Computed values

Crystal, Symmetry, Functional, Result
monoclinic TaSbO4, #7, DFT-r2SCAN, nearest neighbours (Ta–O) 1.91 Å; nearest neighbours (Sb–O) 2.04 Å
Sc3Pd12Al, P4/mmm, DFT-r2SCAN, nearest neighbours (Pd–Al) 2.72 Å; nearest neighbours (Pd–Pd) 2.72 Å; nearest neighbours (Sc–Pd) 2.80 Å
hexagonal Hf6Sn2Si, #189, DFT-r2SCAN, nearest neighbours (Hf–Si) 2.65 Å; nearest neighbours (Hf–Sn) 2.92 Å
tetragonal RhAuIn4, #123, DFT-r2SCAN, nearest neighbours (Rh–In) 2.74 Å; nearest neighbours (Au–In) 2.84 Å